Calculations on aqueous-phase silicon–nitrogen bond hydrolysis assisted by NH₃ in silicon nitride modeled as the Si(NHSiH₃)₂(NH₂)-NH₂ cluster (3 further explicit waters, etchant at 1 mol/L, associative path) with r2SCAN-D4/SMD//B3LYP-D4 (remark: this method missed its lab check; the change with temperature is unreliable; ωB97M-V's Si-N barriers are far below those from measured etch rates) yield a log10 of the Eyring rate per bond in s⁻¹ (80 °C, 1 mol/L of etchant) of 2.9.